PBEsol run on CuNi (Pmma) finished: density of states within about 0.2 eV of the Fermi level = 1.285 states/eV per atom, mean Fermi velocity = 2.064 10⁵ m/s
PBEsol run on CCa2Ge2Os2 (C2/m), fixed Ca2Fe2Ge2C cell finished: density of states within about 0.2 eV of the Fermi level = 0.346 states/eV per atom
PBEsol run on AlCuPtRu (Pmmm) finished: density of states within about 0.2 eV of the Fermi level = 0.769 states/eV per atom, mean Fermi velocity = 3.117 10⁵ m/s, shear modulus (Hill average) = 88.29 GPa, Young's modulus (Hill average) = 234.2 GPa, Poisson's ratio (Hill average) = 0.326, longitudinal speed of sound in a polycrystal = 5.303 km/s
LDA (VWN) run on TiPS (P4/nmm) finished: density of states within about 0.2 eV of the Fermi level = 0.497 states/eV per atom
r2SCAN run on CoHf4Pt (P4/mmm) finished: density of states within about 0.2 eV of the Fermi level = 0.656 states/eV per atom, spin polarisation near the Fermi level = -4.97 %, largest spin moment on one atom = 1.402 μB
LAK run on MoN4Ta3 (P-6m2) finished: density of states within about 0.2 eV of the Fermi level = 0.384 states/eV per atom
optB86b-vdW run on CaLaCu (Cmcm), on the lattice of CaLaNi finished: density of states within about 0.2 eV of the Fermi level = 1.197 states/eV per atom
r2SCAN run on Nb3W2Mo2 (R-3m) finished: density of states within about 0.2 eV of the Fermi level = 0.513 states/eV per atom
PBEsol run on AlNi2 (I4/mmm) finished: density of states within about 0.2 eV of the Fermi level = 0.656 states/eV per atom, mean Fermi velocity = 3.732 10⁵ m/s, Drude plasma energy (mean over directions) = 5.611 eV, Drude plasma energy (in the basal plane) = 5.487 eV, Drude plasma energy (along c) = 5.853 eV, resistivity times mean free path, ρλ (mean over directions) = 7.340 10⁻¹⁶ Ω m²
PBEsol run on AlGe (Cmc21) finished: density of states within about 0.2 eV of the Fermi level = 0.156 states/eV per atom, mean Fermi velocity = 10.69 10⁵ m/s, Drude plasma energy (mean over directions) = 5.312 eV, resistivity times mean free path, ρλ (mean over directions) = 24.95 10⁻¹⁶ Ω m²
TASK run on LaNiO4 (P-1), uniaxially strained by +2% along [001] finished: density of states within about 0.2 eV of the Fermi level = 0.446 states/eV per atom, spin polarisation near the Fermi level = -99.75 %, largest spin moment on one atom = 0.606 μB
PBEsol run on Ca2FN2 (C2/c) finished: density of states within about 0.2 eV of the Fermi level = 0.276 states/eV per atom
HSE12s run on InPtRhZr (I-4m2) finished: density of states within about 0.2 eV of the Fermi level = 0.126 states/eV per atom
PBEsol run on BaAuZn2Ga (Imm2) finished: density of states within about 0.2 eV of the Fermi level = 0.544 states/eV per atom, Drude plasma energy (mean over directions) = 4.461 eV, resistivity times mean free path, ρλ (mean over directions) = 16.54 10⁻¹⁶ Ω m²
PBEsol+D3(BJ) run on In2GaAsSb2 (Cm) finished: density of states within about 0.2 eV of the Fermi level = 0.406 states/eV per atom
HSE06 run on NiSiY (P63/mmc) finished: density of states within about 0.2 eV of the Fermi level = 0.569 states/eV per atom
PBEsol run on ordered InTe0.5Se0.5 (P4mm) finished: density of states within about 0.2 eV of the Fermi level = 0.412 states/eV per atom, mean Fermi velocity = 8.893 10⁵ m/s, shear modulus (Hill average) = 15.09 GPa, Young's modulus (Hill average) = 40.51 GPa, elastic constant C11 = 84.20 GPa, elastic constant C12 = 46.13 GPa
PBEsol run on Cu3Ni (Cmmm) finished: density of states within about 0.2 eV of the Fermi level = 0.538 states/eV per atom, mean Fermi velocity = 4.708 10⁵ m/s, Drude plasma energy (mean over directions) = 6.001 eV, resistivity times mean free path, ρλ (mean over directions) = 7.939 10⁻¹⁶ Ω m², energy relative to the I4/mmm structure = -5.06 meV/atom
LDA run on MoZr2 (P-3m1), fixed Ta2Mo cell finished: density of states within about 0.2 eV of the Fermi level = 1.283 states/eV per atom
N12-SX run on Zr2InAl (Cmmm) finished: density of states within about 0.2 eV of the Fermi level = 0.428 states/eV per atom, mean Fermi velocity = 6.203 10⁵ m/s
WC run on Lu2HfN3 (P-3m1) finished: density of states within about 0.2 eV of the Fermi level = 0.167 states/eV per atom
WC run on AlMg4 (Immm) finished: density of states within about 0.2 eV of the Fermi level = 0.401 states/eV per atom
HISS+SOC run on SbY2Zn (Amm2) finished: density of states within about 0.2 eV of the Fermi level = 0.505 states/eV per atom, mean Fermi velocity = 4.301 10⁵ m/s
LDA+U run on PtSiSn2Sr (I4mm), fixed BaPtSn2Si cell finished: density of states within about 0.2 eV of the Fermi level = 0.298 states/eV per atom